CHGNet 0.3.0 (machine-learned potential) run on TiBiFe₂O₆ in R3 finished: K0 = 111 GPa
LDA run on Mg3GaAlO6 in R3m (remark: doubtful) finished: hole conductivity effective mass (directional harmonic mean) = 2.829 m0
GGA-PBE run on ordered Ge₁.₅Sn₁.₅N₄ in P-6 (remark: doubtful) finished: hole conductivity effective mass (directional harmonic mean) = 1.903 m0
AM05 run on Y4Sc3GaN8 in P2/m (remark: doubtful: it includes the strain energy of another functional's geometry) finished: enthalpy of formation = -1.77 eV per atom